We ran MS-B86bl on the (10$\bar{1}$0) face of ZrRuAl (space group P$\bar{6}$2m) (8.4 Å thin film) (remark: doubtful: it includes the strain energy of another functional's geometry) and found that its surface energy σ is 1.8 J m-2.
When the (110) face of TiVRhGa (space group F$\bar{4}$3m) (8.6 Å thin film) is calculated with DFT-PBEsol, the surface energy σ is 2.2 J m-2.